Computed values

With WC, we obtain for substitutional tin on the gallium site (Sn_Ga) (next to 2 Al and 3 Ga) in tetragonal LaGa₆Al in P4/mmm (on 1 of 24 sublattice sites) (remark: doubtful: it includes the strain energy of another functional's geometry) an energy of substitution of 0.50 eV.